Calculated properties

HSE gives the B11 AuTi (1 0 0) surface (P4/nmm) (6.6 Å slab) a work function φ of 3.71 eV.
r²SCAN gives the Pb3Ca5 (10-11) surface (P63/mcm) (7.8 Å slab) a work function φ of 3.13 eV.
r²SCAN+rVV10 predicts that GeSbF5 (P1) has a volume of 15.1 Å³ per atom.
r²SCAN+rVV10 gives a phosphorus dopant on a sulfur site (site 6 of 7) in GeSb4S7 (P21/m) (on 1 of 28 sublattice sites) (remark: doubtful) a total magnetization of the cell of 1 Bohr magnetons.
GGA-PBEsol predicts that the La2Cu2GeSn (11-20) surface (P-6m2) (6.6 Å slab) has a near-Fermi-level density of states (DOS, window half-width ≈ 0.2 eV) of 0.928 states/eV per atom.
GGA-PBEsol gives the ordered Zr0.5Ti0.5O2 (0 0 1) surface (C2/m) (21.7 Å slab) a surface energy γ of 1.30 J m-2.
GGA-PBEsol gives Pt6Pd2Rh (Immm) a near-Fermi-level density of states (DOS, window half-width ≈ 0.4 eV) of 1.604 states/eV per atom and a mixing energy relative to RhPt8 and RhPd8 in the I4/mmm structure of -15.96 meV per atom.
MGGAC gives the (1 0 0) facet of red copper oxide (Cu2O) (P43212) (3.7 Å slab) (remark: doubtful: a label or description may not fit the structure that was computed) an ionization potential of 5.42 eV. In experiments on Cu2O (Pn-3m), the ionisation energy is 5.4 eV.
MACE-MPA-0 (machine-learned potential) gives Bi3In3TeSe5 (Cm) a speed of sound (shear waves, polycrystal) of 1.299 km s⁻¹ and a θ_D^el of 137.3 K.
MS0 gives a sheet of TeAsCl (P3m1) (1 layer) (remark: doubtful: it includes the strain energy of another functional's geometry) a formation energy per atom of -0.30 eV per atom.
r²SCAN gives In3Pd4Mg (I4/mmm) a near-Fermi-level density of states (DOS, window half-width ≈ 0.4 eV) of 0.327 states/eV per atom.
r²SCAN predicts that hcp cobalt metal has a near-Fermi-level density of states (DOS, window half-width ≈ 0.4 eV) of 0.836 states/eV per atom, a spin polarization near the Fermi level of -71.68 % and a max. atomic spin moment m_s of 1.816 Bohr magnetons. In experiments on Co (P63/mmc), the ordered moment is 1.72 μB (for Co, 0 K, neutron diffraction).
LDA gives neutral interstitial arsenic in Al3In2PAs4 (P1) (calculated in a cell of 30 atoms) (remark: doubtful) a total magnetization of the cell of 0.000 Bohr magnetons and a max. atomic spin moment m_s of 0.000 Bohr magnetons.
GW (G0W0 from r²SCAN) gives a neutral S vacancy (3-fold site) in BaScAuS3 (Cmcm) (36-atom cell) a theoretical largest E_g near the Fermi energy of 2.291 eV and a theoretical occupied-unoccupied gap of 2.291 eV.
r²SCAN predicts that RuRh4Pt4 (I4/mmm) has a formation energy per atom of -0.03 eV per atom.
r²SCAN+SOC gives ZnIr5Mg2B2 (P4/mbm) (remark: doubtful) a near-Fermi-level density of states (DOS, window half-width ≈ 0.4 eV) of 0.388 states/eV per atom.
PET-OMat-S (machine-learned potential) predicts that Au6GeBi2 (P-3m1) (remark: doubtful: it relaxed to a cell whose proportions differ from the given one's by over 8%) has a formation energy per atom of 0.01 eV per atom.
HSE gives Hg3Cd4S5Se2 (Cm) a theoretical largest E_g near the Fermi energy of 0.720 eV and a theoretical occupied-unoccupied gap of 0.720 eV.
BEEF-vdW predicts that NiPt6Co2 (Fmmm) has a magnetization M of 0.76 μB/atom.
HSE gives the (10-11) surface of Mg2Rh3Ge2 (R-3m) (7.2 Å film) a work function φ of 4.27 eV.
r²SCAN+rVV10 gives a magnesium dopant on a beryllium site in BeSr3N2O (P4/mmm) (on 1 of 4 sublattice sites) a substitution energy E_sub of 2.39 eV.
HSE gives a niobium dopant on a hafnium site (site 1 of 2) in TiWHf2O8 (Pm) (on 1 of 4 sublattice sites) (remark: doubtful) a substitution energy E_sub of 3.00 eV.
PET-OMat-S (machine-learned potential) predicts that LaLuNi2Sn (Cmmm) has an isotropic shear modulus μ (Hill approximation) of 31.00 GPa, a Hill-averaged Young's modulus of 82.22 GPa, a max. Γ phonon freq. (computed cell) of 198.6 cm-1, a mixing energy relative to La2Ni2Sn and Lu2Ni2Sn in the P4/mbm structure of 27.78 meV per atom, an isotropic Poisson ratio (VRH) of 0.326 and a longitudinal acoustic velocity (polycrystalline average) of 3.679 km s⁻¹.
r²SCAN gives Se substituting for Br in Rb2PtBr2I4 (I4/mmm) (1 in 8) a unit-cell parameter a of 7.954 Å, a unit-cell parameter c of 10.84 Å, an avg. dopant–NN distance of 2.436 Å and a per-atom volume change ΔV/V_0 of -0.502 %.